{"compound": "CaAgGe2", "space_group": "P21/m", "system": "(010) surface, 4.2 Å film", "method": "DFT-HSE06", "calculated Eg [eV]": 0.00}
{"compound": "tetragonal Na2CdTiO4 (sodium cadmium titanium oxide)", "space_group": "I-4", "method": "GW (G0W0 from r²SCAN)", "calculated Eg [eV]": 4.47}
{"compound": "tetragonal AgHg2AlSe4 (silver mercury aluminum selenide)", "space_group": "I-42m", "method": "rMS-RPBEl", "calculated Eg [eV]": 0.26}
{"compound": "orthorhombic MgPd5Al2 intermetallic", "space_group": "Fmmm", "method": "DFT-PBEsol", "calculated Eg [eV]": 0.00}
{"compound": "tetragonal YZnSn2 intermetallic", "space_group": "P4/nmm", "method": "DFT-HSE06", "calculated Eg [eV]": 0.00}
{"compound": "trigonal RbHgTlCl6 (rubidium mercury thallium chloride)", "space_group": "P312", "system": "(11-20)-oriented surface, 13.6 Å thin film", "method": "DFT-HSE06", "calculated Eg [eV]": 3.60}
{"compound": "HgP2", "space_group": "P43212", "method": "HISS", "calculated Eg [eV]": 2.19}
{"compound": "Mg8Ag6Sn intermetallic", "system": "(10-11) slab, film thickness ~13 Å, plane indexed on the ordered lattice, Pd replacing the outermost Ag atoms", "method": "DFT-HSE06", "calculated Eg [eV]": 0.00}
{"compound": "Ag5Sn", "space_group": "C2/m", "system": "(100) surface, 9.5 Å film", "method": "HISS", "calculated Eg [eV]": 0.00}
{"compound": "monoclinic Rb2Pt4SeS5", "space_group": "Cm", "method": "DFT-HSE06", "calculated Eg [eV]": 2.11}
{"compound": "Zr2Nb3TaGe4", "space_group": "Pm", "method": "LAK", "calculated Eg [eV]": 0.00}
{"compound": "Cu2AgInTiSe4", "space_group": "P-42m", "method": "M06-SX", "calculated Eg [eV]": 2.16}
{"compound": "orthorhombic La3Ga3Ge (lanthanum gallium germanide)", "space_group": "Imm2", "method": "v2-sregTM", "calculated Eg [eV]": 0.00}
{"compound": "monoclinic Pd4CuIn intermetallic", "space_group": "C2/m", "method": "DFT-HSE06", "calculated Eg [eV]": 0.00}
{"compound": "cementite-type Cr3C", "system": "(010)-oriented surface, 16.5 Å thin film", "method": "DFT-PBEsol", "calculated Eg [eV]": 0.00}
{"compound": "triclinic In2Te3 (indium sesquitelluride)", "space_group": "P1", "system": "atomically thin sheet, 1-layer-thick film", "measured": "bulk In2Te3 (F-43m): band gap 1.0 eV (298 K)", "method": "HSE06+D3(BJ)", "calculated Eg [eV]": 1.42}
{"compound": "trigonal ordered Sn0.5Si0.375Ge0.125", "space_group": "P3m1", "method": "DFT-HSE06", "calculated Eg [eV]": 0.67}
{"compound": "orthorhombic TiCoAl intermetallic", "space_group": "Cmcm", "system": "(001)-oriented surface, 10.0 Å thin film", "method": "optB86b-vdW", "calculated Eg [eV]": 0.00}
{"compound": "tetragonal Pt4Pd4Bi intermetallic", "space_group": "I4/mmm", "system": "(100)-oriented surface, 12.7 Å thin film", "method": "r²SCAN+SOC", "calculated Eg [eV]": 0.00}
{"compound": "hexagonal VPt3 intermetallic", "space_group": "P63/mmc", "system": "(0001)-oriented surface, 8.9 Å thin film", "method": "DFT-HSE06", "calculated Eg [eV]": 0.00}
{"compound": "trigonal La2Ir intermetallic", "space_group": "P-3m1", "system": "(10-10)-oriented surface, 7.3 Å thin film", "method": "vdW-DF", "calculated Eg [eV]": 0.00}
{"compound": "rhombohedral CdGaSbTe", "space_group": "R3m", "method": "DFT-r2SCAN", "calculated Eg [eV]": 0.24}
{"compound": "monoclinic NiAuSn4 intermetallic", "space_group": "P21/c", "system": "(001)-oriented surface, 6.6 Å thin film", "method": "r²SCAN+rVV10", "calculated Eg [eV]": 0.00}
{"compound": "tetragonal RhNi2Zn3 intermetallic", "space_group": "P4/mmm", "system": "(101)-oriented surface, 5.5 Å thin film", "method": "DFT-HSE06", "calculated Eg [eV]": 0.00}
{"compound": "rhombohedral Ta3Ru4Al intermetallic", "space_group": "R-3m", "method": "DFT-HSE06", "calculated Eg [eV]": 0.00}
{"compound": "orthorhombic AuAg2InSn intermetallic", "space_group": "Fmm2", "method": "MS2", "calculated Eg [eV]": 0.00}
{"compound": "hexagonal ZrPdAg intermetallic", "space_group": "P63/mmc", "method": "DFT-HSE06", "calculated Eg [eV]": 0.00}
{"compound": "SrTlO2Br", "space_group": "P21/m", "method": "optPBE-vdW", "calculated Eg [eV]": 1.99}
{"compound": "monoclinic Cd4Hg4Se2TeS5", "space_group": "Cm", "method": "DFT-HSE06", "calculated Eg [eV]": 0.51}
{"compound": "tetragonal Zn2GeTe4", "space_group": "I-42m", "method": "DFT-HSE06", "calculated Eg [eV]": 1.35}
{"compound": "HfGe2", "space_group": "Cmcm", "measured": "band gap 0 eV (a metal, no gap)", "method": "DFT-PBEsol", "calculated Eg [eV]": 0.00}
{"compound": "tetragonal Y2Pd2In intermetallic", "space_group": "P4/mbm", "system": "(100)-oriented surface, 15.3 Å thin film", "method": "optB86b-vdW", "calculated Eg [eV]": 0.00}